Calculated properties

We ran ωB97X-D3(BJ) on gaseous GaMe2(CF3) (name: dimethyl(trifluoromethyl)gallium) and found that its minimum center–ligand bond length r(Ga–C) is 1.953 Å, its largest Ga–C separation between centre and ligand is 2.040 Å, its θ_min(C–Ga–C) is 115 deg and its largest carbon–gallium–carbon bond angle is 131 deg.
We ran ωB97X-D3(BJ) on gaseous GaMe2Ph⁺ (doublet, cation of: dimethyl(phenyl)gallium) and found that its minimum center–ligand bond length r(Ga–C) is 1.929 Å, its largest Ga–C separation between centre and ligand is 2.143 Å, its θ_min(C–Ga–C) is 104 deg and its largest carbon–gallium–carbon bond angle is 145 deg.
We ran ωB97X-D3(BJ) on gaseous GaMe3(OMe2)⁻ (doublet, in loosely held pieces, anion of: (dimethyl ether)trimethylgallium) (remark: the ion is at best metastable) and found that its shortest Ga–C interatomic distance is 2.037 Å and its interatomic distance d(Ga-O) is 4.865 Å.
When gaseous GaMe2(tBu) is calculated with PBE0-D3(BJ), the shortest Ga-C distance, centre to ligand is 1.968 Å, the maximum Ga-C distance between the central atom and its ligands is 1.995 Å, the central Ga atomic charge from intrinsic atomic orbitals is 0.89 e and the Bader charge of the central Ga atom is 1.30 e.
We ran PBE0-D3(BJ) on gaseous GaMe2(nPr) and found that its shortest Ga-C distance, centre to ligand is 1.964 Å, its maximum Ga-C distance between the central atom and its ligands is 1.973 Å, its central Ga atomic charge from intrinsic atomic orbitals is 0.92 e and its Bader charge of the central Ga atom is 1.31 e.
When gaseous GaMe3(C2H4) is calculated with PBE0-D3(BJ), the shortest Ga-C distance, centre to ligand is 1.974 Å, the maximum Ga-C distance between the central atom and its ligands is 2.772 Å, the central Ga atomic charge from intrinsic atomic orbitals is 0.88 e and the Bader charge of the central Ga atom is 1.32 e.
We ran ωB97X-D3(BJ) on gaseous GaMe2(iPr)⁺ (doublet, cation of: isopropyldimethylgallium) and found that its minimum center–ligand bond length r(Ga–C) is 1.926 Å, its largest Ga–C separation between centre and ligand is 2.297 Å, its θ_min(C–Ga–C) is 103 deg and its largest carbon–gallium–carbon bond angle is 153 deg.
When gaseous [GaMe2(vinyl)]2 is calculated with PBE0-D3(BJ), the shortest Ga-C distance, centre to ligand is 1.964 Å, the maximum Ga-C distance between the central atom and its ligands is 2.175 Å, the central Ga atomic charge from intrinsic atomic orbitals is 0.80 e, the Bader charge of the central Ga atom is 1.32 e and the r(M···M) between the two central atoms is 2.634 Å.